Calculations on tetragonal BaCr4O6 (P4/mmm) (double counting: following, bands: r2scan, kelvin: 600) with r2SCAN+DMFT at 600 K, paramagnetic yield a long-time μ_loc (DMFT) of 2.94 μ_B and a DMFT instantaneous local magnetic moment of 3.16 μ_B. Calculations on triclinic Al8Fe4La (P1) (double counting: fixed, kelvin: 600) with PBEsol+DMFT at 600 K with a fixed double counting, paramagnetic yield a long-time μ_loc (DMFT) of 1.90 μ_B and a DMFT instantaneous local magnetic moment of 2.38 μ_B. With r2SCAN+DMFT at 600 K, paramagnetic, we obtain for monoclinic H2MnN6V11 (Pm) a long-time μ_loc (DMFT) of 1.47 μ_B and an E_g (DMFT, paramagnetic) of 0.0 eV.